{"formula": "amorphous Nb2O5", "case": "reaction Nb-O + H2O → Nb-OH + H-O of one molecule with one Nb-O bond, at one 2 Å bond picked as typical, with the attacked Nb bonded to 6 O, and the leaving O to 2 Nb at an angle of 163° to the bond", "xc": "r2SCAN+rVV10", "remark": "barely checked against measurements; a learned potential made the glass; other bonds change too; probably about 0.2 eV too low, to judge by coupled cluster on molecules; the search is unsure in glasses with a metal; includes the molecule's move from another atom, where it may react more easily; the attacked bond doesn't fully break", "reaction barrier measured from the molecule's most stable state beside the bond [eV]": 1.33}
{"formula": "alpha-quartz SiO2", "sg": "P3221", "case": "C on Si's site", "xc": "r2SCAN", "carbon Bader net charge at a total defect charge of 0 [e]": 2.33, "carbon Bader net charge at a total defect charge of -2 [e]": 1.10}